crystal, space group, system, theory, remark, result
triclinic AlGaMgSeS2Te, P1, under biaxial strain of -1.6% in the (001) plane, HSE06, -, "theoretical smallest direct gap 3.016 eV; energy relative to the unstrained cell 1.964 meV/atom; mean in-plane stress, positive in tension -0.783 GPa"
Ag2Ga2STe3, P3m1, -, rVV10, -, density 5.608 g/cm³; mean distance to the nearest neighbour 2.624 Å; lattice constant a 4.111 Å; lattice constant c 15.58 Å; mean distance from the Ag site to its 4 nearest neighbours 2.712 Å
orthorhombic TiNb4N5, Amm2, -, WC, -, density of states within about 0.2 eV of the Fermi level 0.388 states/eV per atom
Re2SSe3, P-3m1, -, LDA, -, density of states within about 0.4 eV of the Fermi level 0.632 states/eV per atom
rhombohedral Mg2SbN, R-3m, -, PET-OMat-S (machine-learned potential), -, energy of formation -0.56 eV/atom
GaAl7N4Sb4, R3m, -, PBEsol, -, volume 16.9 Å³/atom
tetragonal Al2ZnCu4Sc, P4/mmm, -, r2SCAN, "doubtful: the k-mesh, or the interpolation on it, may be too coarse", lattice constant a 4.152 Å; lattice constant c 6.415 Å
cubic OsLaNaH6, F-43m, -, PBEsol, -, static permittivity 12.1
rhombohedral ZnLuPO, R-3m, uniaxially strained by -2.4% along [1-100], MACE-MPA-0 (machine-learned potential), -, "energy relative to the unstrained cell 4.447 meV/atom; uniaxial stress, positive in tension -3.715 GPa"
rhombohedral Sn3GeSi6, R3m, -, HSE06, -, theoretical band gap 0.37 eV
orthorhombic In4NP2As, Pmm2, -, PET-OMAD-S (machine-learned potential), -, volume 23.1 Å³/atom
V6PtSi, Pm-3, -, PBEsol, -, volume 13.0 Å³/atom
Mg2SnGeSe6, R3, -, HSE06, -, theoretical smallest direct gap 0.869 eV
Fr2RbBiH2F4, I4/mmm, -, HSE06, -, density 5.549 g/cm³; mean distance to the nearest neighbour 2.541 Å; lattice constant a 7.038 Å; lattice constant c 9.889 Å; mean distance from F to its nearest neighbour 2.273 Å; mean distance from H to its nearest neighbour 2.194 Å
BaCuSn, P63/mmc, -, PBEsol, -, volume 28.9 Å³/atom
Cu3Au-type Ir3Ti, -, at 2 GPa, PBEsol, -, lowest optical phonon at the zone centre (negative if imaginary) 135.9 cm⁻¹